Calculated properties

We ran B2GP-PLYP-D3(BJ)//ωB97X-D3(BJ) on the reaction TiCl3(NH2)(g) + e⁻ → TiCl3(g) + NH2⁻(g) (remark: not checked against measurements) and found that its thermochemical threshold at 0 K is 2.87 eV.
We ran CCSD(T)//ωB97X-D3(BJ) on dissociative ionization of gas-phase CoBr(CO)2 by electron impact to give Co(CO)2⁺ + Br + 2e⁻ (remark: not checked against measurements) and found that its thermochemical threshold at 0 K is 10.27 eV.
When the gas-phase dissociative electron attachment e⁻ + SbHMe2 → SbMe2⁻ + H is calculated with r2SCAN-D4//ωB97X-D3(BJ) (remark: not checked against measurements), the thermochemical threshold at 0 K is 1.97 eV.
When the gas-phase dissociative electron attachment e⁻ + AlCl2(OiPr) → AlCl(OiPr) + Cl⁻ is calculated with PBE0-D3(BJ)//ωB97X-D3(BJ) (remark: not checked against measurements), the thermochemical threshold at 0 K is 1.38 eV.
We ran ωB97M-V//ωB97X-D3(BJ) on the gas-phase dissociative electron attachment e⁻ + HfF(NH2) → HfF + NH2⁻ (remark: not checked against measurements; the spin-orbit correction may lower a closed shell slightly too much) and found that its thermochemical threshold at 0 K is 3.71 eV.
When the gas-phase ion-pair formation e⁻ + Te(SiMe3)F → Te(SiMe3)⁺ + F⁻ + e⁻ is calculated with PBE0-D3(BJ)//ωB97X-D3(BJ) (remark: not checked against measurements), the thermochemical threshold at 0 K is 7.98 eV.
When the gas-phase dissociative electron attachment e⁻ + Sn(OtBu) → Sn + OtBu⁻ is calculated with B2GP-PLYP-D3(BJ)//ωB97X-D3(BJ) (remark: not checked against measurements; an atom's spin-orbit lowering may be too small), the thermochemical threshold at 0 K is 1.52 eV.
When electron-induced dipolar dissociation (DD) of an isolated RuF molecule into Ru⁺ and F⁻ is calculated with ωB97M-V//ωB97X-D3(BJ) (remark: not checked against measurements; an atom's spin-orbit lowering may be too small), the thermochemical threshold at 0 K is 8.10 eV.
When the gas-phase dissociative ionization e⁻ + Mo(cod)(CO)2 → Mo(cod)(CO)⁺ + CO + 2 e⁻ (cod: 1,5-cyclooctadiene) is calculated with B2GP-PLYP-D3(BJ)//ωB97X-D3(BJ) (remark: not checked against measurements), the thermochemical threshold at 0 K is 8.02 eV.
We ran B2GP-PLYP-D3(BJ)//ωB97X-D3(BJ) on the gas-phase dissociative ionization e⁻ + HfF4(C2H4) → HfF4 + C2H4⁺ + 2 e⁻ (remark: not checked against measurements) and found that its thermochemical threshold at 0 K is 10.66 eV.
We ran r2SCAN-D4//ωB97X-D3(BJ) on dissociative ionization of gaseous CoCl2(AsH3) to CoCl2⁺ + AsH3 + 2e⁻ by electron impact (remark: not checked against measurements) and found that its thermochemical threshold at 0 K is 10.55 eV.
We ran r2SCAN-D4//ωB97X-D3(BJ) on the gas-phase dissociative ionization e⁻ + W(vinyl)Cl5 → WCl5 + C2H3⁺ + 2 e⁻ (remark: not checked against measurements) and found that its thermochemical threshold at 0 K is 10.22 eV.
When the gas-phase dissociative electron attachment e⁻ + MoO2(NEtMe) → MoO2 + NEtMe⁻ is calculated with ωB97M-V//ωB97X-D3(BJ) (remark: not checked against measurements), the thermochemical threshold at 0 K is 3.26 eV.
We ran r2SCAN-D4//ωB97X-D3(BJ) on dissociative ionization of gas-phase Mo(O)H2 by electron impact to give Mo(O)H⁺ + H + 2e⁻ (remark: not checked against measurements) and found that its thermochemical threshold at 0 K is 10.91 eV.
We ran PBE0-D3(BJ)//ωB97X-D3(BJ) on the gas-phase dissociative electron attachment e⁻ + GeH(OMe) → GeH⁻ + OCH3 (remark: not checked against measurements) and found that its thermochemical threshold at 0 K is 2.39 eV.
We ran CCSD(T)//ωB97X-D3(BJ) on the gas-phase ion-pair formation e⁻ + WF2(OH) → WF2⁺ + OH⁻ + e⁻ (remark: not checked against measurements; a ground state's spin is unsure) and found that its thermochemical threshold at 0 K is 11.06 eV.
We ran ωB97M-V//ωB97X-D3(BJ) on the reaction AlCl3(CO)(g) + e⁻ → AlCl2(CO)(g) + Cl⁻(g) (remark: not checked against measurements) and found that its thermochemical threshold at 0 K is 1.52 eV.
When the gas-phase dissociative electron attachment e⁻ + SiF2(NiPr2) → SiF(NiPr2)⁻ + F is calculated with r2SCAN-D4//ωB97X-D3(BJ) (remark: not checked against measurements), the thermochemical threshold at 0 K is 4.80 eV.
When the gas-phase dissociative ionization e⁻ + Co(acac)3 → Co(acac)2⁺ + acac + 2 e⁻ (acac: acetylacetonato) is calculated with PBE0-D3(BJ)//ωB97X-D3(BJ) (remark: not checked against measurements), the thermochemical threshold at 0 K is 8.97 eV.
We ran CCSD(T)//ωB97X-D3(BJ) on the gas-phase dissociative ionization e⁻ + BH2(vinyl) → BH(vinyl)⁺ + H + 2 e⁻ (remark: not checked against measurements) and found that its thermochemical threshold at 0 K is 11.38 eV.
When the gas-phase dissociative ionization e⁻ + IrMeCl2 → IrCl2⁺ + CH3 + 2 e⁻ is calculated with r2SCAN-D4//ωB97X-D3(BJ) (remark: not checked against measurements), the thermochemical threshold at 0 K is 12.08 eV.
When dissociative ionization of gaseous Cr(CO)5 to Cr(CO)4⁺ + CO + 2e⁻ by electron impact is calculated with B2GP-PLYP-D3(BJ)//ωB97X-D3(BJ) (remark: this method's mean absolute error is over its lab check's limit; a ground state's spin is unsure), the thermochemical threshold at 0 K is 9.73 eV.
When the gas-phase ion-pair formation e⁻ + W(CO)4(SMe2) → W(CO)3(SMe2)⁻ + CO⁺ + e⁻ is calculated with r2SCAN-D4//ωB97X-D3(BJ) (remark: not checked against measurements), the thermochemical threshold at 0 K is 14.55 eV.
We ran B2GP-PLYP-D3(BJ)//ωB97X-D3(BJ) on the gas-phase dissociative electron attachment e⁻ + C2F5COF → C2F5 + FCO⁻ (much stretched) (parent molecule: pentafluoropropionyl fluoride) (remark: not checked against measurements) and found that its thermochemical threshold at 0 K is 1.28 eV.